First-principles data

1. PtPdNi2Si2Ge2 (Pm, monoclinic): r2SCAN volume 14 Å³ per atom
2. Au3Sn2Sb (C2/c, monoclinic), (110) slab, t_film = 13.1 Å: r2SCAN theoretical band gap 0.0 eV
3. RhBi2 (P21/c), (010) surface, 3.4 Å film: HSE06 (remark: doubtful: it includes the strain energy of another functional's geometry) surface energy 0.8 J/m²
4. InGa2Al2B3P8 (P2, monoclinic): PBEsol mean electron effective mass 0.38 electron masses
5. YZrMo4 (F-43m, cubic): N12 density of states within about 0.4 eV of the Fermi level 0.916 states/eV per atom
6. Sr2IrPtSi2 (P-4m2, tetragonal): optPBE-vdW density of states within about 0.4 eV of the Fermi level 0.416 states/eV per atom
7. PdTl2 (I4/mcm, tetragonal): r2SCAN+SOC density of states within about 0.2 eV of the Fermi level 0.419 states/eV per atom
8. K2SrZn2S4 (C2/m, monoclinic): HSE06 theoretical smallest direct gap 3.259 eV
9. Mn2As, (110) thin film, thickness of about 8 Å, with substitution of the outermost Mn by Cu: HISS theoretical band gap 0.0 eV
10. Bi2S2Te (R3m, rhombohedral), two-dimensional crystal, 1-layer: rev-vdW-DF2 theoretical band gap 1.1 eV
11. Sc8C3NS3 (R-3m, rhombohedral), Y atom occupying a Sc lattice site (6-fold site), sublattice concentration 1/16: r2SCAN density of states within about 0.4 eV of the Fermi level 0.304 states/eV per atom
12. In5Sn2Bi4 (P2/m, monoclinic): LDA density of states within about 0.4 eV of the Fermi level 0.517 states/eV per atom